DFT results

## the reaction Ti(CH3)Cp2* → Ti(CH3)(Cp)* + (Cp)* on Si-terminated TiSi(210) (axes b < c < a)
rev-vdW-DF2 results
remark: the barrier may be too low, as DFT didn't follow the whole path
Ti-C separation at the saddle point for the dissociating bond: 3.08 Å
imaginary frequency of the transition state (magnitude, rigid slab): 110 cm⁻¹
net adsorbate charge at the transition state from Bader analysis: -0.35 e
ΔE_ZPE‡ for the forward reaction: -0.12 eV